compound; space group; functional; result
Pb(N3)Cl; P21/m; r2SCAN; "square root of the a-axis mean-square displacement of Pb at 298 K 0.159 Å; root-mean-square displacement of lead atoms along b at 298 K 0.155 Å; root-mean-square displacement of lead along the c axis at 298 K 0.149 Å; square root of the a-axis mean-square displacement of N at 298 K 0.135 Å; root-mean-square displacement of nitrogen atoms along b at 298 K 0.136 Å; root-mean-square displacement of nitrogen along the c axis at 298 K 0.140 Å"
IrAl4Ge; I41/amd; r2SCAN; room-temperature resistivity 17.0 μΩ·cm